DFT results

Task: estimate the vdW-DF2 result for MoCl5 adsorbed on bare Mo(110) (coverage 0.89 per nm², intact) (remark: the same calculation in r2SCAN+rVV10 missed its lab check; at best metastable, as a reacted form is lower in r2SCAN+rVV10).
Answer: ΔE_ads (negative means binding) -4.82 eV

Q: What does r2SCAN+rVV10 give for a surface O atom (bonded to H and 2 Al; donating an H bond to O; 2.5 Å below the adsorbate-free surface's top heavy atom) beside reacted PCl3 (split into Cl2P (on O) and HCl (with H from the slab, with no bond to the surface)) on non-crystalline Al2O3 carrying 7.2 OH per nm² of surface (surface coverage 0.90 nm⁻²) (remark: one small patch, and a learned potential made the glass; the surface is metastable, as it has a lower form; other products may be lower)?
A: The O–H bond length is 1.00 Å, the shortest O–Al bond is 1.78 Å, the longest O-Al bond distance is 1.79 Å and the H···O hydrogen-bond length (as donor) is 1.67 Å.

Task: estimate the r2SCAN+rVV10 result for one Ne atom in amorphous Si3N4 (at one cell's lowest site, centred 2.7 Å from the nearest atom of the undisturbed glass, closest contact Ne to N 2.72 Å) (remark: not checked against measurements; a learned potential made the glass).
Answer: ΔE_sol (free gas → dissolved state, negative if exothermic) 0.05 eV and zero-point correction to the dissolution energy 0.03 eV

Q: What does transition-state theory on rev-vdW-DF2//r2SCAN+rVV10 give for the reaction Ru(EtCp)2 → C14H17Ru* + H* (by C-H scission; Ru(EtCp)2 = bis(ethylcyclopentadienyl)ruthenium) at a full inhibitor layer of butanethiol (bound by BuSH → C4H9* + S* + ½ H2; 2.7 per nm²) on bare W(110) (1.48 nm² cell, gas at 10 Pa) (remark: not checked against measurements; an unconfirmed saddle; the inhibitors move aside, over an unknown barrier; with estimated vibrations)?
A: The kB T² d ln k/dT for the reaction from the adsorbed state at 250 °C is 1.23 eV, the lg(k/s⁻¹) for the reaction starting from the adsorbed state, 250 °C is 0.7, the decadic logarithm of the reverse reaction rate constant, k in s⁻¹, at 250 °C is 5.6 and the log10 of the reaction probability per surface collision at 250 °C is -10.7.

Q: What does LAK on r2SCAN geometries give for a Zn atom (bonded to 4 O; 3.39 Å from the defect) at an O vacancy holding one H (charge +1; as H on metal; the missing O was bonded to 1 Ga and 2 Zn; nearest metals Ga at 1.6 Å, Zn at 2.0 Å, Zn at 2.1 Å, Zn at 3.4 Å and Ga at 3.6 Å) in low-density amorphous InGaZnO4 (5.24 g/cm³) (remark: such values missed their lab check; a learned potential made the glass)?
A: The electric quadrupole interaction constant C_Q(⁶⁷Zn) is -17.9 MHz.

Task: estimate the DFT (r2SCAN) result for an O atom (bonded to 3 In; 2.96 Å from the defect) at an O vacancy (charge 0; the missing O was bonded to 3 In; nearest metals In at 1.7 Å, In at 1.8 Å, In at 2.8 Å, In at 3.3 Å and In at 3.7 Å) in amorphous In-Zn mixed oxide with a molar In-to-Zn ratio of 2:1 (remark: not checked against measurements; a learned potential made the glass; with the core hole its sign may differ).
Answer: ΔEB(O 1s, initial state) with respect to the pristine-film O average -0.46 eV and initial-state O 1s core-level binding energy shift relative to the same atom in the defect-free structure -0.07 eV

Q: What does CCSD(T)//ωB97X-D3(BJ) give for gaseous W(CO)(NO) (name: carbonyl(nitrosyl)tungsten) (remark: not checked against measurements; spin-contaminated; a ground state's spin is unsure)?
A: The AIE is 7.47 eV.

Q: What does CCSD(T)//ωB97X-D3(BJ) give for O-atom loss on electron ionization of gaseous CoOF2 (products: CoF2⁺ + O + 2 e⁻) (remark: not checked against measurements; some of this molecule's thresholds have a large triples correction)?
A: The thermodynamic threshold energy at 0 K is 13.20 eV.

Task: estimate the hybrid DFT (HSE06) result for the Co_{i}-Al_{Si} complex in diamond cubic silicon (energetically preferred configuration in each charge state).
Answer: hydrostatic strain-induced shift in formation energy for charge state q = 0 at ΔV/V = -1.5% 76 meV, hydrostatic strain-induced shift in formation energy for charge state q = 0 at ΔV/V = +1.5% -74 meV, ΔEf at -2% biaxial strain in the (001) plane, lowest-energy defect orientation, q = 0 123 meV, ΔEf at +2% biaxial strain in the (001) plane, lowest-energy defect orientation, q = 0 -129 meV, strain-induced shift in formation energy for the lowest-energy defect orientation, uniaxial stress along [110], -1% strain, q = 0 21 meV and strain-induced shift in formation energy for the lowest-energy defect orientation, uniaxial stress along [110], +1% strain, q = 0 -38 meV

Q: What does r2SCAN+rVV10 on rescaled rev-vdW-DF2 geometries give for Si_ad on Al3Sc(111) (mixed Al/Sc termination) (silicon in the energetically favored site, area density 1.1 nm⁻²) (remark: the same calculation in rev-vdW-DF2 missed its lab check on pure metals)?
A: The adsorption energy (Si taken from solid Si, negative if exothermic) is -0.41 eV.

Q: What does ωB97X-D3(BJ) give for gaseous Hf(OH)3⁻ (singlet, anion of: trihydroxohafnium)?
A: The center-to-ligand Hf-O separation is 1.997 Å, the minimum O-Hf-O angle is 117 deg and the largest O–Hf–O bond angle is 118 deg.

Q: What does hybrid DFT (HSE06) give for the Ti_{Ga} defect in wurtzite gallium(III) nitride (space group P63mc, no. 186) (N↑ − N↓ equivalent to 0 μB at q = +1 and 1 μB at q = 0) (remark: such energies were too low in their lab check)?
A: The vertical excitation energy from the defect level to the CBM, initial charge state 0 is 0.97 eV and the vertical optical emission energy, defect to valence band, charge 0 before capture is 2.24 eV.

Task: estimate the ωB97M-V without VV10//ωB97X-D3(BJ) result for gaseous InH3(OMe2) (name: (dimethyl ether)trihydridoindium).
Answer: μ_tot 3.79 D

Q: What does ωB97X-D3(BJ) give for gaseous GaCl3(NCMe)⁺ (doublet, cation of: (acetonitrile)trichlorogallium)?
A: The largest Cl–Ga–N bond angle is 111 deg.

Q: What does scalar-relativistic Hartree-Fock give for an isolated neutral Tl–Pb atom pair (pair energy minus the sum of the isolated-atom energies, lowest state found) (remark: not checked against measurements; lacks spin-orbit coupling, which matters here)?
A: The E_int at R = 2 Å is 6.913 eV, the E_int at R = 2.2 Å is 2.515 eV, the E_int at R = 2.4 Å is 0.406 eV and the E_int at R = 2.6 Å is -0.582 eV.

Task: estimate the ωB97M-V//ωB97X-D3(BJ) result for the gas-phase dissociation CCl2Br2⁺ (rearranged) → CClBr2⁺ + Cl (remark: not checked against measurements; the ion is at best metastable).
Answer: dissociation energy at 0 K 0.61 eV

Q: What does RPBE give for a normal Si–Si bond in the vicinity of the Si(001)-SiO2 interface (model no. 3) (1.6 Å into the Si from interface 1, total charge 0, reaction: Si-Si + H2 → Si-H + H-Si) (remark: one path at one site in one model; the reactants have a lower arrangement; not checked against measurements)?
A: The IS energy referenced to the separated reactants, neutral site and gas-phase H2 is 1.06 eV.

Q: What does rev-vdW-DF2//r2SCAN+rVV10 give for the reaction O-H* + MoCl5 → O-MoCl4* + HCl at a full inhibitor layer of CF3COOH (bound by CF3COOH + OH* → C2O2F3* + H2O; 3.4 per nm²) on non-crystalline SiO2 with 4.1 surface OH groups per square nanometer (cell footprint 1.45 nm²) (remark: not checked against measurements; one patch of a glass that a learned potential made; the slab has a lower form)?
A: The net reaction energy with reactants and products at infinite separation is 0.86 eV.

Task: estimate the B2GP-PLYP-D3(BJ)//ωB97X-D3(BJ) result for the gas-phase dissociation NEt3 → CH3CH2N(CH2)CH2CH3 + CH3 (parent molecule: triethylamine) (remark: not checked against measurements).
Answer: bond strength (BDE, 0 K) 3.25 eV

Task: estimate the harmonic transition-state theory on rev-vdW-DF2 result for the loss of one Cl atom from adsorbed SiCl3CH3 to the Cu(111) surface, leaving SiCl2CH3* and Cl* (remark: this method missed its lab check on barriers).
Answer: log10 kf(200 °C) in s⁻¹ 3.7, log10 kf(300 °C) in s⁻¹ 5.3, log10 kf(400 °C) in s⁻¹ 6.4, log10 of the reverse rate constant in s⁻¹ at 300 °C, per site at unit coverages 0.6 and log10 γ at 300 °C, γ = reaction probability per gas-surface collision -7.5

Q: What does HSE06 on r2SCAN geometries give for an O atom (bonded to 1 Ga and 3 Zn at 1.84 to 2.26 Å) in a-InGaZnO (In:Ga:Zn = 1:3:6) (defect-free, melt-quenched sample 1) (remark: such values missed their lab check; a learned potential made the glass; the sign means little, as η is near 1)?
A: The NQCC C_Q for ¹⁷O is 4.04 MHz.

Q: What does DFT (r2SCAN) give for an In atom (neighbours O at 2.10, 2.11, 2.13, 2.15 and 2.26 Å; nearest metal Ga at 3.10 Å; 2.26 Å from the defect) at an O vacancy (charge +2; the missing O was bonded to 4 In; nearest metals In at 2.3 Å, In at 2.3 Å, In at 2.6 Å, In at 2.6 Å and In at 3.3 Å) in amorphous In-Ga-Zn oxide (In:Ga:Zn = 4:2:3) (remark: such values missed their lab check, which had only other elements; a learned potential made the glass)?
A: The ¹¹⁵In C_Q is -232 MHz and the quadrupole asymmetry parameter η is 0.23.

Q: What does PBE0-D3(BJ)/SMD//B3LYP-D4 with 12 explicit outer waters give for the aqueous equilibrium [Co(H2O)6]²⁺ + C2H4N4 ⇌ [Co(C2H4N4)(H2O)5]²⁺ + H2O (ligand, in any protonation state: 3-amino-1,2,4-triazole) (remark: the same calculation in ωB97M-V/SMD missed its lab check; the method's mean absolute error on like measurements is 2.2 log units)?
A: The log K for binding at 25 °C is 4.7.

Q: What does PBE0-D3(BJ) on r2SCAN+rVV10 geometries give for the reaction Si-H + H2O → Si-OH + H2 of one molecule with one Si-H bond in hydrogenated amorphous silicon nitride (SiN:H) with 20% H (modelled as Si44N62H26) (at one 1.48 Å bond picked for a low transition state, with the attacked Si bonded to 1 H and 3 N, and the leaving H to 1 Si) (remark: not checked against measurements; the glass is a bond-switching model)?
A: The E(pre-reaction complex) − E(empty glass) − E(free molecule) is -0.76 eV.